| formula | system | theory | remark | lg(k/s⁻¹) for the reaction starting from the adsorbed state, 250 °C | log10(k_rev/s⁻¹) at 250 °C | log10 γ (γ = reaction probability per collision) at 250 °C |
|---|---|---|---|---|---|---|
| amorphous HfO2 surface with 6.7 F atoms per nm² | reaction F* + HfCl4 → Cl* + HfFCl3 at a full inhibitor layer of aniline (bound by aniline → aniline*; 3.3 per nm²), 1.19 nm² supercell, gas pressure 10 Pa | transition-state theory on HSE06-D3(BJ)//r2SCAN+rVV10 | not checked against measurements; from a constrained structure, not a true saddle; one patch of a glass that a learned potential made; the slab has a lower form; the top may be a constrained point on the way into the layer; with estimated vibrations | 7.0 | 7.6 | -4.0 |